First-principles data

compound, case, method, remark, result
SiCl4 on Si-terminated Mo3Si(110) with 14.8 F atoms per nm² preadsorbed, 1.35 nm² cell, rev-vdW-DF2, the surface itself rearranges; the layer has a lower arrangement that the search missed; may include a further rebuilding of the surface, maximum Cl-Si bond length within the adsorbate 2.04 Å
"Si2Cl6/iPr-amd-covered CoSi2(111) (Si-terminated, 1.3 iPr-amd/nm²)", "1.49 nm² cell, iPr-amd: N,N'-diisopropylacetamidinate", rev-vdW-DF2, -, maximum Cl-Si bond length within the adsorbate 2.06 Å; silicon–silicon bond length in the adsorbate 2.35 Å
Si2Cl6 adsorbed on Si-terminated C54-TiSi2(111) precovered with 3.3 (Cp) per nm², 1.82 nm² cell, rev-vdW-DF2, -, maximum Cl-Si bond length within the adsorbate 2.06 Å; silicon–silicon bond length in the adsorbate 2.34 Å